Simulation summary

Calculations on Pb₆O₁₀B₃F (Pbcm, #57) with r2SCAN yield a calculated lowest direct bandgap including spin-orbit interaction of 3.11 eV.
With r2SCAN, we obtain for BiInCo₂Nb₂ (I4̄2d, #122) a calculated lowest direct bandgap including spin-orbit interaction of 0.85 eV.
With r2SCAN+rVV10, we obtain for AuSH (Aem2, #39) a calculated lowest direct bandgap including spin-orbit interaction of 1.75 eV.
Calculations on SnHfNiS₃ (Cmcm, #63) with r2SCAN+rVV10 yield a calculated lowest direct bandgap including spin-orbit interaction of 0.16 eV.
Calculations on TlH2Cl3 (C2/c) with r2SCAN yield a calculated lowest direct bandgap including spin-orbit interaction of 4.63 eV.
Calculations on BeTlKBr₄ (P2₁/m, #11) with r2SCAN+rVV10 yield a calculated lowest direct bandgap including spin-orbit interaction of 4.19 eV.
Calculations on AgLuTe₂ (P4̄2₁m, #113) with r2SCAN+rVV10 yield a calculated lowest direct bandgap including spin-orbit interaction of 1.00 eV.
With r2SCAN, we obtain for Na₆W₆O₂₅Se₂ (C2, #5) a calculated lowest direct bandgap including spin-orbit interaction of 2.51 eV.
Calculations on HfScLiS₄ (Imma, #74) with r2SCAN yield a calculated lowest direct bandgap including spin-orbit interaction of 1.52 eV.
Calculations on Sn₂AcRbCl₈ (P1̄, #2) with r2SCAN+rVV10 yield a calculated lowest direct bandgap including spin-orbit interaction of 4.12 eV.
Calculations on C₂H₄Cl₂HgN₄ (P2₁/c, #14) with r2SCAN+rVV10 yield a calculated lowest direct bandgap including spin-orbit interaction of 3.58 eV.
With r2SCAN+rVV10, we obtain for Bi₂Au₂K₃Rb (Pm, #6) a calculated lowest direct bandgap including spin-orbit interaction of 1.18 eV.
Calculations on Bi₂SrBa₂ (Cmc2₁, #36) with r2SCAN+rVV10 yield a calculated lowest direct bandgap including spin-orbit interaction of 0.78 eV.
With r2SCAN+rVV10, we obtain for AlGaMgTe₂Se₂ (P1, #1) a calculated lowest direct bandgap including spin-orbit interaction of 2.21 eV.
Calculations on lithium tungstate(IV) with r2SCAN yield a calculated lowest direct bandgap including spin-orbit interaction of 4.24 eV.
With r2SCAN+rVV10, we obtain for IrTlCl₆ (C2, #5) a calculated lowest direct bandgap including spin-orbit interaction of 1.33 eV.
With r2SCAN, we obtain for TaCuSe₃ (Pnma, #62) a calculated lowest direct bandgap including spin-orbit interaction of 0.37 eV.
Calculations on Sn₂In₂S₅ (C2/m, #12) with r2SCAN+rVV10 yield a calculated lowest direct bandgap including spin-orbit interaction of 0.56 eV.
In the lab, PbSe (rocksalt, Fm-3m) shows a smallest direct gap of 0.29 eV (300 K, direct). Calculations on PbSe (Cm) with r2SCAN+rVV10 yield a calculated lowest direct bandgap including spin-orbit interaction of 0.80 eV.
Calculations on PaO₂I (Cmcm, #63) with r2SCAN+rVV10 yield a calculated lowest direct bandgap including spin-orbit interaction of 1.69 eV.
Calculations on C₁₂H₁₂Cl₂N₂Pt (C2/c, #15) with r2SCAN+rVV10 yield a calculated lowest direct bandgap including spin-orbit interaction of 2.21 eV.
Calculations on Ga₂Pt₂NbTa (Pm, #6) with r2SCAN yield a calculated lowest direct bandgap including spin-orbit interaction of 0.79 eV.
With r2SCAN+rVV10, we obtain for RbCsGeTeS₂ (C2/m, #12) a calculated lowest direct bandgap including spin-orbit interaction of 1.93 eV.
With r2SCAN+rVV10, we obtain for CdCa₂Sb₂ (Pnma, #62) a calculated lowest direct bandgap including spin-orbit interaction of 0.45 eV.
Calculations on CaXe₄F₂₀As₂ (P2₁, #4) with r2SCAN+rVV10 yield a calculated lowest direct bandgap including spin-orbit interaction of 3.34 eV.
With r2SCAN+rVV10, we obtain for Zn₂HgRb₂Se₄ (C2/m, #12) a calculated lowest direct bandgap including spin-orbit interaction of 1.13 eV.
With r2SCAN+rVV10, we obtain for HfCsPS₅ (P1̄, #2) a calculated lowest direct bandgap including spin-orbit interaction of 2.44 eV.
With r2SCAN, we obtain for ZrPbGeO₅ (C2/c, #15) a calculated lowest direct bandgap including spin-orbit interaction of 3.45 eV.
Calculations on Ca₂KCsSb₂ (P4mm, #99) with r2SCAN+rVV10 yield a calculated lowest direct bandgap including spin-orbit interaction of 1.78 eV.
Calculations on YTl₃As₂O₆ (P3̄m1, #164) with r2SCAN yield a calculated lowest direct bandgap including spin-orbit interaction of 2.76 eV.
Experiment gives In2Ca5Sb6 (Pbam) a band gap of 0.64 eV (orthorhombic). Calculations on In₂Ca₅Sb₆ (Pbam, #55) with r2SCAN+rVV10 yield a calculated lowest direct bandgap including spin-orbit interaction of 0.30 eV.
In experiments on Ca2Sn (PbCl2 type, Pnma), the band gap is 0.9 eV. Calculations on cubic dicalcium stannide with r2SCAN yield a calculated lowest direct bandgap including spin-orbit interaction of 0.88 eV.